DFT results

compound & space group & system & method & remark & result \\
\hline
Ag$_{2}$GeS$_{2}$Se & Cmc2$_{1}$ & (110)-oriented surface, 18.0 Å thick film & hybrid DFT (HSE06) & - & mean distance to the nearest neighbour 2.328 Å; distance between the film's outermost nuclei 17.10 Å; shortest distance between two atoms 2.130 Å \\
NbNi$_{7}$ & P$\bar{6}$m2 & neutral Nb-on-Ni antisite (site 3 of 3), supercell of 24 atoms, under niobium-rich conditions & hybrid DFT (HSE06) & doubtful: it includes the strain energy of another functional's geometry & defect formation energy 0.0 eV \\
CsSrTeF & P4/nmm & - & DFT (LDA) & - & bulk modulus 35 GPa \\
CdPbO$_{3}$ & R$\bar{3}$ & (10$\bar{1}$1)-oriented surface, 9.3 Å thick film & LAK & - & ionization potential 6.7 eV \\
MgScRhIn$_{3}$ & Pmma & La-on-Sc substitution, substitution level 1/4 & hybrid DFT (HSE06) & - & density of states within about 0.4 eV of the Fermi level 0.295 states/eV per atom \\
ordered Mg$_{0.5}$Cd$_{0.5}$O & I$\bar{4}$2d & neutral Mg vacancy, 32-atom supercell, referenced to the pure elements & DFT (PBEsol) & - & defect formation energy 8.7 eV \\
Ti$_{5}$In$_{2}$Sn & I4/mmm & neutral Sn vacancy, 40-atom supercell, referenced to the pure elements & DFT (LDA) & doubtful: it includes the strain energy of another functional's geometry & defect formation energy 4.7 eV \\
ε-Fe$_{5}$Al$_{8}$ & - & Pd-on-Fe substitution (12-fold site), substitution level 1/10 & DFT (LDA) & - & density of states within about 0.4 eV of the Fermi level 0.575 states/eV per atom; spin polarisation near the Fermi level -46.01 %; net spin moment of the cell 12.17 μB; largest spin moment on one atom 1.734 μB \\